Computed values

SrPbSn2O6 [Amm2], +1.5% uniaxial strain along [010] | PBE (remark: doubtful) | harmonic mean of the directional hole effective masses: 1.341 m0